First-principles data

amorphous InGaZnO4 (a-InGaZnO4), H atom (neighbours In at 1.87 Å (which has 5 O), In at 2.09 Å (4 O); nearest O at 2.65 and 2.73 Å) at an O vacancy holding one H (charge 0; as H on metal; the missing O was bonded to 1 In, 1 Ga and 1 Zn; nearest metals In at 1.9 Å, Zn at 2.0 Å, Ga at 2.3 Å, In at 2.8 Å and In at 3.5 Å); LAK on r2SCAN geometries (remark: not checked against measurements; a learned potential made the glass; it may ionize in a larger cell; this form is never the stable one in HSE06); ¹H a_iso: 109 MHz; smallest-magnitude principal value of the ¹H hyperfine tensor: 103 MHz; ¹H hyperfine interaction along the principal axis of second-strongest coupling: 104 MHz; ¹H hyperfine coupling tensor principal component (largest in magnitude): 121 MHz